DFT results

## BiSbSTe$_2$ (space group Pm, #6)
r²SCAN results
theoretical direct band gap: 0.437 eV

## In2Ga2SSe3, sheet
HSE06@PBE results
remark: doubtful
electron affinity: 4.17 eV

## wurtzite zinc oxide, +0.5% [11$\bar{2}$0] uniaxial strain
GGA-PBEsol results
⟨ε$_⊥$⟩: -0.185 %

## HgZnS2 (space group Cm), +1.5% biaxial strain in the (010) plane
r²SCAN results
atomic volume: 23.0 Å3/atom

## alpha-manganese telluride (space group P6$_3$/mmc, #194)
r²SCAN results
largest on-site spin moment: 4.250 Bohr magnetons
expt.: ordered moment 5 μB (NiAs type, for Mn)

## BaCaHf$_2$O$_6$ (space group Amm2, #38)
MACE-MPA-0 (machine-learned potential) results
atomic volume: 14.4 Å3/atom

## Sc2TaNbN4 (space group P3m1), at 5 GPa
GGA-PBE results
volume strain ε$_V$: -1.825 %

## Pb2Cd2CuAu (space group F222, orthorhombic)
GGA-PBE results
lattice parameter along the a axis: 5.367 Å
lattice constant b: 10.12 Å
unit cell dimension c: 10.22 Å
ρ: 10.76 g/cc
mean nearest-neighbor separation: 2.905 Å
smallest first-neighbour distance of lead: 3.040 Å